MnNiSi (P2_1/m) by r2SCAN → mean net atomic charge of Mn from Bader analysis 0.69 e, mean net atomic charge of Ni from Bader analysis -0.57 e, mean net atomic charge of Si from Bader analysis -0.11 e
BaTaV2O8 (P1) by r2SCAN+U → mean net atomic charge of Ba from Bader analysis 1.68 e, mean net atomic charge of Ta from Bader analysis 3.04 e, mean net atomic charge of V from Bader analysis 2.22 e, mean net atomic charge of O from Bader analysis -1.15 e
Rb3Dy3NpS8 (R-3m) by r2SCAN+rVV10 → mean net atomic charge of Rb from Bader analysis 0.82 e, mean net atomic charge of Dy from Bader analysis 1.97 e, mean net atomic charge of Np from Bader analysis 2.04 e, mean net atomic charge of S from Bader analysis -1.30 e
Th6Mn23-type Yb6Fe23 (Fm-3m) by r2SCAN → mean net atomic charge of Yb from Bader analysis 1.23 e, mean net atomic charge of Fe from Bader analysis -0.32 e